Simulation summary

Q: What does DFT-PBEsol give for Pt on Nb's site in NbSi2 (P6222) (remark: not checked against measurements)?
A: The E_f − E_f,min for Pt sites, Nb-rich limit bounded by zero native defect formation energy is 2.93 eV, the E_f − E_f,min for Pt sites, Si-rich limit bounded by zero native defect formation energy is 0.00 eV and the E_f − E_f,min for Pt sites at mid-range chemical potentials is 0.00 eV.